We ran MACE-MPA-0 (machine-learned potential) on Co1 Ni2 Si4 V2 (space group #107) and found that its bulk modulus K is 144 GPa.
When Co4 Cu1 Ni4 Ru5 (space group #6) is calculated with SevenNet-0 (machine-learned potential), the bulk modulus K is 209 GPa.
When Al1 N1 Ni1 O1 (space group #129) is calculated with GGA-PBEsol, the bulk modulus K is 194 GPa.
We ran HSE06 hybrid DFT on Ge6 Nb2 Ti1 (space group #21) and found that its bulk modulus K is 154 GPa.
When Mo3 Rh1 (space group #223) is calculated with SevenNet-0 (machine-learned potential), the bulk modulus K is 280 GPa.
We ran GGA-PBEsol on C2 Ge1 Ti4 Zn1 (space group #187) and found that its bulk modulus K is 149 GPa.
When ordered SrCaSi0.5Ge0.5 (space group #74) is calculated with optPBE-vdW, the bulk modulus K is 33 GPa.
We ran PET-MAD-S 1.6 (machine-learned potential) on Ba1 Cu1 Sb1 Sn1 (space group #63) and found that its bulk modulus K is 51 GPa.